| compound | symmetry | system | method | density [g/cm³] | mean distance to the nearest neighbour [Å] | lattice constant a [Å] | lattice constant c [Å] | shortest distance from Ga to another atom [Å] | measured |
|---|---|---|---|---|---|---|---|---|---|
| hexagonal gallium(II) selenide | No. 194 | starting prototype: NiAs | PBE+D3(BJ) | 5.995 | 2.745 | 3.769 | 6.698 | 2.745 | GaSe (hexagonal, P63/mmc): density 5.03 g/cm³ |